Compound & Symmetry & Case & Theory & Remark & Result & experiment \\
\hline
monoclinic lithium oxalate & P2$_1$/c & - & DFT (r2SCAN) & - & volume 9.6 Å³/atom & - \\
triclinic Ba$_8$Sr$_7$Bi$_8$In$_8$IrO$_{48}$ & P1 & - & DFT-PBEsol & the magnetic order is undecided & net magnetic moment 0.03 μB/atom & - \\
LuNi4B & P6/mmm & - & DFT (r2SCAN) & - & formation energy -0.48 eV/atom & - \\
tetragonal La$_2$Mn$_3$ZnGe$_4$ & P-4m2 & - & DFT (r2SCAN) & - & calculated band gap 0.00 eV & - \\
rhombohedral Ho$_3$RhO$_6$ & R-3 & (21-31) face & DFT (r2SCAN) & - & surface energy 1.50 J/m2 & - \\
hexagonal SrAgP & P6$_3$/mmc & (10-13) face & DFT (r2SCAN) & - & surface energy 0.86 J/m2 & - \\
triclinic La$_{11}$Au$_{12}$SiBi$_{16}$ & P1 & - & HSEsol & - & calculated band gap 0.00 eV & - \\
orthorhombic lanthanum oxycarbonate & Ama2 & - & DFT (r2SCAN) & - & shear modulus 44 GPa; Young's modulus 118 GPa & - \\
orthorhombic NiIrO$_4$ & Cmmm & - & r²SCANh & - & volume 10.2 Å³/atom & - \\
rhombohedral Mg$_3$MoO$_6$ & R3 & (11-20) face & r²SCAN+rVV10 & from the mean of two faces 0.3 eV apart; a learned potential puts a cut that couldn't be used 0.39 J/m² lower & semilocal electron affinity 4.94 eV; semilocal ionisation energy 7.76 eV & - \\
hexagonal vanadium arsenide & P6$_3$/mmc & - & r²SCAN+rVV10 & - & shear modulus 82 GPa; Young's modulus 198 GPa & - \\
rhombohedral La$_2$AlRuO$_6$ & R-3 & - & DFT (r2SCAN) & - & largest atomic moment 0.59 μB; magnetisation 0.00 T; lead of parallel spins over the best other order -2 meV per magnetic atom & - \\
rock-salt HfN & Fm-3m & - & DFT-PBEsol & - & bulk modulus 286 GPa & bulk modulus = 306 GPa (rock salt, from single-crystal elastic constants) \\
Ta2V3Os & P63/mmc & (10-13) surface & DFT (r2SCAN) & - & surface energy 3.24 J/m2 & - \\
powellite (calcium molybdate) & - & neutral $\mathrm{V_{O}}$ defect & hybrid DFT (HSE06) & - & change of the net moment by a vacancy 0.00 μB & - \\
tetragonal CaRuBi & P4/nmm & elements: metals & DFT (r2SCAN) & - & energy of the cheapest swap of two unlike atoms 2.57 eV & - \\